First-principles data

ZrN (Fm-3m), O migration by the interstitial mechanism, at the highest saddle for diffusion in three dimensions, O next to 4 Zr and 2 N, host N displaced off the lattice sites; r2SCAN meta-GGA; shortest O-Zr distance: 1.96 Å; shortest O-N distance: 2.09 Å; distance of O from the nearest ideal N site (a vacated one): 1.14 Å; length of O's hop: 2.29 Å